DFT results

Formula  System  Method  Result
silicon-doped, cation-deficient GaN, hexagonal BN-like polymorph with planarity enforced, 18.8% dopant and 6.25% compensating vacancies on cation sites  zero stress, one Ga36Si9N48 special quasirandom structure (SQS)  r2SCAN+rVV10  ECN of Ga 3.6; mean interatomic distance from Ga to its bonded neighbors 1.927 angstrom; ECN of Si 3.8; mean interatomic distance from Si to its bonded neighbors 1.765 angstrom; ECN of N 3.3; mean interatomic distance from N to its bonded neighbors 1.879 angstrom
Zn and Zr co-doped wurtzite GaN (8.33% and 8.33% of cation sites, respectively)  (0001)-oriented film at 0% biaxial strain, single Ga40Zn4Zr4N48 special quasirandom structure  r2SCAN+rVV10  ECN of Ga 4.0; mean interatomic distance from Ga to its bonded neighbors 1.948 angstrom; ECN of Zn 4.0; mean interatomic distance from Zn to its bonded neighbors 2.034 angstrom; ECN of Zr 4.0; mean interatomic distance from Zr to its bonded neighbors 2.058 angstrom
wz-GaN with a cation-site In concentration of 33.3%  (0001)-oriented film at -3% biaxial strain, single Ga32In16N48 special quasirandom structure  r2SCAN+rVV10  ECN of Ga 4.0; mean interatomic distance from Ga to its bonded neighbors 1.933 angstrom; ECN of In 4.0; mean interatomic distance from In to its bonded neighbors 2.103 angstrom; ECN of N 3.8; mean interatomic distance from N to its bonded neighbors 1.972 angstrom
Mg and Si co-doped wurtzite GaN (8.33% and 8.33% of cation sites, respectively)  (0001)-oriented film at -2% biaxial strain, single Ga40Mg4Si4N48 special quasirandom structure  r2SCAN+rVV10  ECN of Ga 3.9; mean interatomic distance from Ga to its bonded neighbors 1.921 angstrom; ECN of Mg 4.0; mean interatomic distance from Mg to its bonded neighbors 2.004 angstrom; ECN of Si 4.0; mean interatomic distance from Si to its bonded neighbors 1.769 angstrom
gallium-doped HfO2 in the polar Pca2_1 phase, Ga on 18.8% of cation sites with compensating V_O on 4.69% of O sites  zero stress, one Hf26Ga6O61 special quasirandom structure (SQS)  r2SCAN+rVV10  ECN of Ga 4.7; mean interatomic distance from Ga to its bonded neighbors 1.938 angstrom; ECN of Hf 6.4; mean interatomic distance from Hf to its bonded neighbors 2.115 angstrom; ECN of O 3.2; mean interatomic distance from O to its bonded neighbors 2.082 angstrom
layered hexagonal GaN doped with 25 cat% Sc, held flat  film constrained in plane to the (0001) net of the wurtzite phase, equibiaxial strain +1%, alloy modeled by one Ga36Sc12N48 SQS  r2SCAN+rVV10  ECN of Ga 3.2; mean interatomic distance from Ga to its bonded neighbors 1.884 angstrom; ECN of Sc 4.1; mean interatomic distance from Sc to its bonded neighbors 2.062 angstrom; ECN of N 3.3; mean interatomic distance from N to its bonded neighbors 1.918 angstrom
zinc blende GaN doped with 33.3% Y on the cation sites  zero stress, one Ga32Y16N48 special quasirandom structure (SQS)  r2SCAN+rVV10  ECN of Ga 4.0; mean interatomic distance from Ga to its bonded neighbors 1.974 angstrom; ECN of Y 4.0; mean interatomic distance from Y to its bonded neighbors 2.226 angstrom; ECN of N 3.6; mean interatomic distance from N to its bonded neighbors 2.022 angstrom
wz-GaN with a cation-site Lu concentration of 16.7%  (0001)-oriented film at -2% biaxial strain, single Ga40Lu8N48 special quasirandom structure  r2SCAN+rVV10  ECN of Ga 4.0; mean interatomic distance from Ga to its bonded neighbors 1.940 angstrom; ECN of Lu 4.0; mean interatomic distance from Lu to its bonded neighbors 2.137 angstrom; ECN of N 3.8; mean interatomic distance from N to its bonded neighbors 1.958 angstrom